| formula | space group | method | result |
|---|---|---|---|
| Zr<sub>3</sub>Re<sub>3</sub>SiP<sub>2</sub> | P-62m | PBEsol | average volume per atom 15.3 Å³ per atom |
| SrTiCl<sub>6</sub> | P-1 | r2SCAN+rVV10 | E<sub>form</sub> -2.25 eV atom⁻¹ |
| KZnVO<sub>4</sub> | I-4 | HSE06 | calculated smallest direct gap 5.33 eV |
| LiMgGa | Pnma | r2SCAN, from the optical spectrum | intraband plasma frequency 4.68 eV |
| Ru<sub>2</sub>InGa<sub>3</sub> | C2 | r2SCAN | compression modulus 161 GPa |
| Li<sub>2</sub>Mg<sub>2</sub>S<sub>3</sub> | P6<sub>3</sub>/mmc | r2SCAN | total magnetic moment per atom 0.00 μB/atom |
| Hf<sub>2</sub>GeN<sub>2</sub>I<sub>4</sub> | Pm | r2SCAN+D4 | low-frequency dielectric constant 14.9 |
| lithium zinc vanadate | Pc, monoclinic | G0W0@r2SCAN | minimum direct gap from r²SCAN-based G₀W₀ 5.74 eV; r2SCAN-based G0W0 direct–fundamental gap difference 0.01 eV |
| In<sub>5</sub>Sn<sub>3</sub> | Cmcm | r2SCAN | total magnetic moment per atom 0.00 μB/atom |
| Ca<sub>9</sub>P | P-3m1 | r2SCAN | minimum plasma energy over polarizations 1.27 eV; solar absorptance of a flat surface 42 %; localised surface plasmon Q factor (−ε<sub>1</sub>/ε<sub>2</sub>) for 800 nm light 0.88; reflectance (800 nm) 64 %; luminous transmittance in daylight (10 nm film) 61 %; difference in %R between polarizations (λ = 800 nm) 1 points |
| RbCdIn<sub>6</sub> | P4/mmm | r2SCAN+rVV10 | crystal density 6.32 g/cm³; energy relative to competing phases 2 meV/atom; cohesive energy of the solid 2.41 eV atom⁻¹; total density of states (TDOS) at E<sub>F</sub> 0.27 per eV per atom |
| Mg<sub>3</sub>H<sub>4</sub>F<sub>2</sub> | C2/m | HSE06 | calculated energy band gap 5.92 eV |